{"formula": "WNi9Sb2", "sg": "P4/mmm", "xc": "r²SCAN", "mean Bader charge on tungsten atoms [e]": 0.83, "mean Bader charge on nickel atoms [e]": -0.14, "mean Bader charge on antimony atoms [e]": 0.22}
{"formula": "RbTlHgBr4", "sg": "P21/m, monoclinic", "xc": "r2SCAN+rVV10", "hole effective mass along b [m_0]": 2.0, "hole mass 3° off the a-axis [m_0]": 3.1, "effective hole mass along a direction tilted 3° from the normal to the a–b plane [m_0]": 14}
{"formula": "C7H4AgNO2S2", "sg": "P21/c, monoclinic", "xc": "r2SCAN+rVV10", "dE_g/dP [meV/GPa]": -109, "theoretical slope of Eg versus the natural logarithm of volume [eV]": 1.88, "theoretical logarithmic volume derivative of the minimum direct bandgap [eV]": 2.30, "bulk modulus −V(∂P/∂V) [GPa]": 17.3}
{"formula": "Cs6BaO4", "sg": "P63mc, hexagonal", "xc": "r2SCAN+rVV10", "average Bader volume of Cs [Å3]": 33.5, "average Bader volume of Ba [Å3]": 24.0, "average Bader volume of O [Å3]": 19.5}
{"formula": "K2HfTiO5", "sg": "Cmc21, orthorhombic", "xc": "r²SCAN", "average Bader volume of K [Å3]": 19.0, "average Bader volume of Hf [Å3]": 10.6, "average Bader volume of Ti [Å3]": 7.7, "average Bader volume of O [Å3]": 16.0}
{"formula": "Ba6RhSn2", "sg": "P21/c, monoclinic", "xc": "r²SCAN", "volume per atom [Å³/atom]": 45.1}
{"formula": "K3CdH5", "sg": "I4/mcm, tetragonal", "xc": "r²SCAN", "E(VB) − E(VB−1) [eV]": 0.16}
{"formula": "UOI3", "sg": "C2/m", "xc": "r2SCAN+rVV10", "volume per atom [Å³/atom]": 34.1}
{"formula": "Ba2RuOF6", "sg": "Cc", "xc": "r²SCAN", "compression modulus [GPa]": 65}
{"formula": "Mg6InGa", "sg": "C2/m, monoclinic", "xc": "r²SCAN", "C44 [GPa]": 24.9, "C55 [GPa]": 19.3, "C66 [GPa]": 24.2, "C15 [GPa]": -4.5, "C25 [GPa]": 0.0, "C35 [GPa]": 1.7}
{"formula": "Zr6CuZn5", "sg": "Immm", "xc": "r²SCAN", "Zr–Cu nearest-neighbor distance [Å]": 2.85, "Zr–Zn nearest-neighbor distance [Å]": 2.86}
{"formula": "LaNi4Ge2", "sg": "I4/mcm, tetragonal", "xc": "r²SCAN", "optical reflectivity R at 450 nm [%]": 44, "optical reflectivity R at 550 nm [%]": 45, "optical reflectivity R at 633 nm [%]": 52, "optical reflectivity R at 650 nm [%]": 53}